DFT results

Calculations on inverse spinel In2MgO4 [#74] with r2SCAN+rVV10 yield a modulus of rigidity (G) of 58 GPa and a Young's modulus of elasticity of 154 GPa.
With r2SCAN meta-GGA, we obtain for Y6FeBi2 [P-62m] an E_form of -0.5 eV atom⁻¹.
With r2SCAN meta-GGA, we obtain for the (2-1-12) trigonal TiTlSbO6 surface [#149] a surface energy σ of 1.0 J m-2.
Calculations on tetragonal AlCu3Ca2Ge4 [#115] with r2SCAN meta-GGA yield an unscreened plasma frequency ω_p from the r²SCAN functional of 4.87 eV, a r2SCAN square-wire resistivity ρ (w = 8 nm, T = 300 K) of 22.2 micro-ohm cm, a ρ_ph(77 K) from Ziman's formula with r2SCAN of 2.17 micro-ohm cm, a Drude relaxation time at 300 K (r2SCAN) of 15.7 fs, a phonon-limited temperature coefficient of resistivity α (r2SCAN, 300 K) of 0.359 % per K and a ratio of the resistivity along the least conductive direction to that along the most conductive of 8.86.